First-principles data

compound; symmetry; functional; remark; net magnetic moment μ [μ_B/atom]
Ac₅SnTe₄; I4/m, #87; DFT-r2SCAN; -; 0.00
CePt₂Au₃; Imm2, #44; DFT-r2SCAN; the magnetic order is undecided; 0.00
In₄SnS₄; Pa3̄, #205; DFT-HSE06; -; 0.00
Li2Ga; Cmcm; r2SCAN+rVV10; -; 0.00